{"formula": "SnSrTi2O6", "sg": "Amm2", "xc": "GGA-PBEsol", "remark": "doubtful", "mh* (harmonic average over directions) [mₑ]": 1.490}
{"formula": "Al5As3Sb2", "sg": "R3m", "xc": "GGA-PBEsol", "mh* (harmonic average over directions) [mₑ]": 0.211}
{"formula": "GaB3N2P2", "sg": "Pmm2", "case": "P = 2 GPa", "xc": "GLLB-SC", "mh* (harmonic average over directions) [mₑ]": 0.449}
{"formula": "tetragonal ZrO2", "xc": "PBEsol+U", "remark": "doubtful", "mh* (harmonic average over directions) [mₑ]": 1.546}
{"formula": "MgZn2SeTe2", "sg": "P3m1", "xc": "GGA-PBE", "mh* (harmonic average over directions) [mₑ]": 0.245, "polycrystalline shear modulus in the Voigt-Reuss-Hill approximation [GPa]": 18.77, "polycrystalline Young's modulus (Hill) [GPa]": 49.06, "elastic stiffness coefficient c11 [GPa]": 70.03, "elastic stiffness coefficient c12 [GPa]": 28.62}
{"formula": "ordered Hf0.5Zr0.5O2", "sg": "P-4m2", "case": "uniaxially strained by +3% along [001]", "xc": "GGA-PBEsol", "mh* (harmonic average over directions) [mₑ]": 1.315, "E_strained − E_unstrained [meV per atom]": 8.056, "uniaxial tensile stress (negative in compression) [GPa]": 7.642}
{"formula": "NbFeSb", "sg": "F-43m", "xc": "GGA-PBEsol", "mh* (harmonic average over directions) [mₑ]": 0.929, "polycrystalline shear modulus in the Voigt-Reuss-Hill approximation [GPa]": 87.20, "polycrystalline Young's modulus (Hill) [GPa]": 225.9, "elastic stiffness coefficient c11 [GPa]": 341.7, "elastic stiffness coefficient c12 [GPa]": 105.4}
{"formula": "ordered InSe0.5S0.5", "sg": "Pmn21", "xc": "GGA-PBE", "mh* (harmonic average over directions) [mₑ]": 0.624}
{"formula": "Rb4Pd3Ni3S8", "sg": "C2", "case": "(001) plane strained biaxially by +2%, remaining dimensions unchanged", "xc": "r²SCAN+rVV10", "remark": "doubtful", "mh* (harmonic average over directions) [mₑ]": 2.623}
{"formula": "ordered Ge0.1875Si0.8125", "sg": "Pm", "case": "(001) plane strained biaxially by +1.5%, remaining dimensions unchanged", "xc": "GGA-PBE", "mh* (harmonic average over directions) [mₑ]": 0.189, "E_strained − E_unstrained [meV per atom]": 6.014, "⟨σ∥⟩ (tension positive) [GPa]": 2.986}
{"formula": "Na2SO4-V", "case": "(001) plane strained biaxially by +4.5%, remaining dimensions unchanged", "xc": "r²SCAN", "remark": "doubtful", "mh* (harmonic average over directions) [mₑ]": 7.468}
{"formula": "BiIn3O6", "sg": "R3", "xc": "GGA-PBEsol", "mh* (harmonic average over directions) [mₑ]": 2.470}